First-principles data

1. [MoO2(C4H4O5)(OH)(H2O)]⁻ anion in water, distorted octahedral, singlet, ligand bound by 1 alcohol O and 1 carboxyl O, protonated at carboxyl O; ligand, in any protonation state: L-malate: ωB97M-V/SMD//B3LYP-D4 with no outer waters intrinsic atomic orbital (IAO) charge of the Mo atom 1.86 e, intrinsic atomic orbital charge on the L-malate ligand -1.15 e, average oxo ligand charge (IAO) -0.66 e, q_IAO(OH ligand) -0.44 e, aqua ligand charge (IAO) 0.05 e, IAO charge on the most positive H 0.432 e